Computed values

- Zn4GeS6 (No. 9): HSE06 mean atomic volume 20.6 A^3/atom
- U4Hf5P10 (No. 2): r²SCAN magnetic moment per atom 0.00 μB/atom
- PbGe51 (No. 1), (011)-oriented surface: r²SCAN surface energy γ 1.04 J m-2
- BiSc3(BO3)4 (No. 15), (110)-oriented surface: r²SCAN surface energy γ 0.94 J m-2
- Li4MgPd4Al (Cmmm): r²SCAN shear modulus of elasticity 32 GPa, modulus of elasticity 77 GPa
- Zr4W3Re5 (No. 38), (101)-oriented surface: r²SCAN surface energy γ 3.06 J m-2
- LiBaH3 (No. 221): r²SCAN ΔHf -0.63 eV/atom
- Sr4Zr2GeSiO12 (R-3), (3-1-24) surface: r²SCAN surface energy γ 1.40 J m-2
- CuCdAlS3 (No. 8): r²SCAN D_calc 4.05 g/cm^3, ΔE vs. competing phases 28 meV atom⁻¹, E_coh per atom 3.79 eV/atom
- ordered Nb2Se0.5S0.5 (No. 99): r2SCAN+rVV10 D_calc 7.40 g/cm^3, ΔE vs. competing phases 28 meV atom⁻¹, E_coh per atom 6.18 eV/atom, D(EF) 0.54 per eV per atom
- Cs2La2Te3 (No. 166): vdW-DF-cx mean atomic volume 45.7 A^3/atom
- NdZnPO (R-3m): r²SCAN shear modulus of elasticity 57 GPa, modulus of elasticity 145 GPa
- CoGa3 (P42/mnm): r²SCAN bulk modulus K 114 GPa
- Fe2Al2N (P-4m2): r²SCAN maximum local magnetic moment 2.55 Bohr magnetons, magnetization 0.92 T, Fermi-level spin polarization magnitude 33 %, energetic preference for ferromagnetism over the lowest-lying alternative ordering 9 meV per magnetic atom
- GaB4As5 (I-4): r2SCAN+rVV10 D_calc 5.35 g/cm^3, ΔE vs. competing phases 98 meV atom⁻¹, E_coh per atom 4.44 eV/atom
- Ti3NbO6 (R3), (01-12) surface: r²SCAN surface energy γ 1.29 J m-2
- BaCuGa (No. 12), (20-1)-oriented surface: r²SCAN surface energy γ 0.64 J m-2
- B2 CoGa (Pm-3m): r²SCAN D_calc 9.17 g/cm^3, E_coh per atom 3.97 eV/atom, D(EF) 0.313 per eV per atom
- Sr3(BO3)2 (R-3c): an estimate of Ce³⁺'s light (r2SCAN+U ΔSCF and a learned potential's force constants) estimated Stokes shift of the Ce³⁺ emission 0.34 eV, estimated spectral width of each of the two luminescence bands of trivalent cerium at room temperature 231 meV
- PdSb32O47 (No. 1): r2SCANh calculated band gap in the presence of spin-orbit coupling 2.41 eV, D_calc 5.71 g/cm^3
- LiBe2BO4 (No. 121): HSE06 mean atomic volume 6.9 A^3/atom
- RbIr4GaAl2Ge (I4mm): r2SCAN+rVV10 bulk modulus K 53 GPa
- BiScO2 (No. 166): r²SCAN shear modulus of elasticity 46 GPa, modulus of elasticity 125 GPa
- Hg3SeS2 (No. 9): r2SCAN+rVV10 shear modulus of elasticity 13 GPa, modulus of elasticity 36 GPa
- Ti7WN8 (No. 225): r²SCAN mean atomic volume 9.5 A^3/atom
- W2N3 (No. 193): r²SCAN D_calc 12.63 g/cm^3, E_coh per atom 6.63 eV/atom, D(EF) 0.03 per eV per atom
- spinel ZnGa2O4 (Fd-3m): HSE06 ΔHf -1.89 eV/atom
- Ge2AsTe3 (No. 71): r2SCAN+rVV10 mean atomic volume 25.6 A^3/atom
- MgTiTa2Mo2O12 (Cmmm): r2SCAN+rVV10 maximum local magnetic moment 0.66 Bohr magnetons, magnetization 0.00 T, Fermi-level spin polarization magnitude 0.00 %, energetic preference for ferromagnetism over the lowest-lying alternative ordering -29.3 meV per magnetic atom
- Na3Sr2GaAs2Te2 (No. 72): HSE06 calculated energy band gap 1.80 eV
- Cu15Sb4BTe20 (No. 82): r²SCAN magnetic moment per atom 0.00 μB/atom
- MgFePd2 (No. 139): r²SCAN D_calc 8.27 g/cm^3, ΔE vs. competing phases 75 meV atom⁻¹, E_coh per atom 4.01 eV/atom, D(EF) 0.54 per eV per atom